Calculated properties

Calculations on the Si-Si bond oxidation step in aqueous H2O2 for Si(OH)2-Si on a (100)-like edge of a ten-atom cage cluster cut from bulk Si and terminated with H (3 extra explicit H2O, [etchant] = 1 M, multistep oxidation pathway) with ωB97M-V/SMD//B3LYP-D4 (remark: this method missed its lab check) yield a ΔE_elec of the reactant complex vs. separated reactants of -44.8 kJ/mol, an electronic energy of TS1 (Si–O bond formation and H transfer) relative to the separated reactants of 7.5 kJ/mol, an adduct-intermediate electronic energy measured from the reactants at infinite separation of 3.4 kJ/mol, an electronic energy of the second transition state relative to the separated reactants (Si-O forms, Si-Si breaks, O-O breaks and 2 H transfers) of 23.3 kJ/mol and a ΔE_elec of the product complex vs. separated reactants of -567.1 kJ/mol.